Simulation summary

- RuO$_{2}$ (100)/t-ZrO$_{2}$ (100) interface: r2SCAN+rVV10 with HSE06 band edges (remark: this method failed a lab check: a barrier's change between two metals on one substrate) n-type Schottky barrier 3.28 eV, p-type Schottky barrier 2.41 eV
- HfTe$_{2}$/1L-GaTe contact: r2SCAN+rVV10 with HSE06 band edges (remark: this method failed a lab check: a barrier's change between two contacts, against spectra) n-type Schottky barrier 1.27 eV, p-type Schottky barrier 0.854 eV
- Fm-3m Au(100) on I-4 ZnAl2Se4(001), fit 2: r2SCAN+rVV10 with HSE06 band edges (remark: this method failed a lab check: a barrier's change between two metals on one substrate) n-type Schottky barrier 1.95 eV, p-type Schottky barrier 1.28 eV
- P-3m1 SiTe2(10-10) on F-43m GaP(111)A, fit 3: r2SCAN+rVV10 with HSE06 band edges (remark: this method failed a lab check: a barrier's change between two metals on one substrate) n-type Schottky barrier 0.663 eV, p-type Schottky barrier 1.55 eV
- Yb$_{3}$Si$_{5}$/ZnSe (110) interface: r2SCAN with HSE06 band edges (remark: this method failed a lab check: a barrier's change between two contacts on one III–V crystal; this method failed a lab check: a barrier's change between two nitrides or other such compounds on Si or Ge) n-type Schottky barrier 0.222 eV, p-type Schottky barrier 2.07 eV
- NdMg$_{2}$ (111)/BAs (111)B interface, coincidence cell 2: r2SCAN+rVV10 with HSE06 band edges (remark: this method failed a lab check: a barrier's change between two metals on one substrate; 4f levels left out) n-type Schottky barrier 1.22 eV, p-type Schottky barrier 0.538 eV
- Ru on InAlP2(001): r2SCAN with HSE06 band edges (remark: this method failed a lab check: a barrier's change between two contacts on one III–V crystal; this method failed a lab check: a barrier's change between two nitrides or other such compounds on Si or Ge) n-type Schottky barrier 1.29 eV, p-type Schottky barrier 0.941 eV
- ScPd$_{3}$ (100)/CaS (100) interface, coincidence cell 2: r2SCAN+rVV10 with HSE06 band edges (remark: this method failed a lab check: a barrier's change between two metals on one substrate) n-type Schottky barrier 1.22 eV, p-type Schottky barrier 2.17 eV
- TiO2-terminated BaTiO$_{3}$ (001) with a Ta (110) overlayer: r2SCAN+rVV10 with HSE06 band edges n-type Schottky barrier 0.0619 eV
- MgAl$_{2}$O$_{4}$ (001) with an Al (001) overlayer: r2SCAN+rVV10 with HSE06 band edges n-type Schottky barrier 2.28 eV
- VTe$_{2}$/1L-PtSe$_{2}$ contact: r2SCAN+rVV10 with HSE06 band edges (remark: this method failed a lab check: a barrier's change between two contacts, against spectra) n-type Schottky barrier 0.817 eV, p-type Schottky barrier 0.924 eV
- P42/mnm IrO2(100) on P63mc AlN(11-20), fit 2: r2SCAN+rVV10 with HSE06 band edges (remark: this method failed a lab check: a barrier's change between two metals on one substrate) n-type Schottky barrier 3.56 eV, p-type Schottky barrier 2.08 eV
- YB$_{12}$ (110)/ZnTe (110) interface: r2SCAN+rVV10 with HSE06 band edges (remark: this method failed a lab check: a barrier's change between two metals on one substrate) n-type Schottky barrier 1.15 eV, p-type Schottky barrier 0.886 eV
- ScRh$_{3}$ (110)/BeS (110) interface: r2SCAN+rVV10 with HSE06 band edges (remark: this method failed a lab check: a barrier's change between two metals on one substrate) n-type Schottky barrier 1.84 eV, p-type Schottky barrier 2.24 eV
- Pnma PdSi(101) on Fm-3m NaBr(100), fit 2: r2SCAN+rVV10 with HSE06 band edges (remark: this method failed a lab check: a barrier's change between two metals on one substrate) n-type Schottky barrier 2.30 eV, p-type Schottky barrier 3.04 eV
- ZrN (100)/cubic ZnS (110) interface: r2SCAN+rVV10 with HSE06 band edges (remark: this method failed a lab check: a barrier's change between two metals on one substrate) n-type Schottky barrier 0.641 eV, p-type Schottky barrier 2.76 eV
- Cmcm Hf3AlN(001) on P63mc GaN(11-20): r2SCAN+rVV10 with HSE06 band edges (remark: this method failed a lab check: a barrier's change between two metals on one substrate) n-type Schottky barrier 0.596 eV, p-type Schottky barrier 2.60 eV
- a-LaPO$_{4}$/4H-SiC stack: r2SCAN with hybrid band edges (remark: a learned potential made the glass; this method failed a lab check: barrier for electrons) electron tunneling barrier 2.46 eV